DFT results

Sr3Zn2Al7 (C2/m), neutral Al vacancy (7-fold site), 36-atom cell by r²SCAN+rVV10 -> near-Fermi-level density of states (DOS, window half-width ≈ 0.4 eV) 0.364 states/eV per atom
HfSe5 (Cmcm, #63) by SevenNet-l3i5+D3(BJ) (machine-learned potential) -> cell volume per atom 25.4 Å³/atom
Fe4CoAl2 (R-3m) by SevenNet-0 (machine-learned potential) -> incompressibility 147 GPa
Ti3GaN2 (P6_3/mmc, #194), carbon replacing nitrogen, substituted fraction x = 1/16 by r2SCAN -> lattice parameter a 3.007 Å, cell length c 18.08 Å, ⟨dNN⟩ (dopant site, 6-fold coordination) 2.102 Å, per-atom volume change ΔV/V0 0.399 %
Ga3Al2P3Sb2 (R3m, #160), sulfur replacing antimony (next to 4 Ga), substituted fraction x = 1/8 by r2SCAN -> lattice parameter a 4.040 Å, cell length c 49.65 Å, ⟨dNN⟩ (dopant site, 4-fold coordination) 2.490 Å, per-atom volume change ΔV/V0 -1.200 %
Na5HCl2F2 (C2/m, #12) by r2SCAN -> density 2.284 g/cm³, nearest-neighbor distance averaged over all atoms 2.417 Å, lattice parameter a 11.88 Å, b-axis length 3.559 Å, cell length c 8.823 Å, β (conventional cell) 118.8 deg
ordered Hf0.5Zr0.5S2, neutral vacancy on the sulfur sublattice (next to 1 Hf and 2 Zr) in a sheet, 24-atom supercell, referenced to the pure elements by r²SCAN+D3(BJ)-ATM (remark: doubtful: it includes the strain energy of another functional's geometry) -> defect formation energy 3.86 eV
FeTi2Si2(010) surface (C2/m, #12), thickness t = 7.5 Å by mBEEF -> total magnetic moment per atom 0.43 Bohr magnetons per atom